Calculated properties

compound & space group & method & remark & E$_{f}$ [eV atom⁻¹] \\
\hline
monoclinic HfTiSnPtSe$_{8}$ & P2/m & optB86b-vdW & doubtful: it includes the strain energy of another functional's geometry & -0.73 \\